Task: estimate the a collision-limit estimate on ωB97M(2)//PBE0-D3(BJ) with Lindemann falloff result for the gas-phase reaction Al(CH3CH(CH2)CH3)2F → Al(CH3CH(CH2)CH3)(CH3CHCH2)F + CH3 (remark: not checked against measurements).
Answer: log10 of an upper bound on the rate constant in s⁻¹ (300 °C, in 100 Pa of N2) -11.5